First-principles data

Calculations on Mn6ZnGe [P-6m2] with r2SCAN+rVV10 yield an electronic DOS in a window of about ±0.2 eV centered on the Fermi energy of 0.897 states/eV per atom, a near-EF spin polarization of -51.66 % and a max. atomic spin moment ms of 3.710 Bohr magnetons.